Task: estimate the RPBE on r2SCAN+rVV10 geometries result for a ferroelectric Pca2_1 Hf0.5Zr0.5O2(001) film sandwiched between Ti-terminated TiN(111) electrodes under short-circuit conditions (8 cation planes thick, ordered alloy, rock-salt TiN strained to fit the film, single domain, polarization counted from cubic fluorite, with Al in place of all the outermost cations and 1/2 O removed for each outermost cation at its top interface) (remark: not checked against measurements; an interface reacted).
Answer: difference in average electron barrier height of the two interfaces (polarization up minus down) -0.21 eV and net energy change on reversing the polarization from down to up -0.48 J/m2